Calculated properties

| Formula | Symmetry | Theory | Result | experiment |
|---|---|---|---|---|
| monoclinic W2Sr3O9 | No. 15 | r²SCAN | total magnetic moment per atom 0.00 μB per atom | - |
| tetragonal CdTl4I6 | No. 128 | HSE06 | calculated smallest direct band-gap energy Eg,dir 2.62 eV; calculated band gap in the presence of spin-orbit coupling 2.25 eV | band gap 2.8 eV (direct), band gap 2.8 eV |
| tetragonal Al2SiTe | No. 122 | r²SCAN | calculated band gap 1.29 eV | - |
| orthorhombic Be2ZnSe3 (010) | No. 43 | r2SCAN+rVV10 | electron affinity χ from a semilocal functional 3.02 eV; ionization energy (IE) calculated with a semilocal XC functional 6.07 eV | - |